Calculated properties

According to rigid-ion Morse (force field), Ruddlesden-Popper Sr2TiO4 [I4/mmm] (+4.5% shear strain between [110] and [001]) has a strain energy of 4.279 meV/atom and a shear stress of 2.221 GPa. At the HSEsol level, Al2MoTi3 [P-3m1, no. 164] (+1.5% axial strain in the [0001] direction) shows a computed bandgap of 0.0 eV. According to SevenNet-l3i5 (machine-learned potential), C6HfSi4Zr [Cm, no. 8] ((001) biaxial strain, ε∥ = +2%, ε⊥ = 0) has a strain energy of 11.97 meV/atom and an average of the two in-plane principal stresses (tension taken as positive) of 7.666 GPa. According to DFT (PBEsol), O7P2Si [P63/m, no. 176] (under biaxial strain of +2% in the (0001) plane) has an a-axis length of 4.834 Å, a c lattice constant of 11.99 Å, a crystal density of 2.766 g/cm³, a mean nearest-neighbor separation of 1.552 Å, a d_min(P–first shell) of 1.522 Å and a longest center-to-vertex distance in the P coordination polyhedron of 1.569 Å. When unstrained O7P2Si (AIII, monoclinic, P21/c) is measured, the density is 3.046 g/cm³ (single crystal, X-ray density, X-ray diffraction).